At the r²SCAN level, tetragonal HfZrTa₂Si₂ (I4mm) shows a formation energy of -0.73 eV/atom.